Computed values

Formula	Space group	Case	Functional	Result
KAsF6	R-3m	(11-20) surface, 7.5 Å film	HSE	mean distance to the nearest neighbour 1.870 Å; distance between the film's outermost nuclei 6.342 Å; shortest distance between two atoms 1.717 Å
V2ReMoS8	Pmm2	neutral S vacancy (next to 2 Re and 1 V), 24-atom cell	PBEsol+DMFT	largest lasting moment of a d shell in the paramagnet 0.273 μB; largest instantaneous moment of a d shell 1.803 μB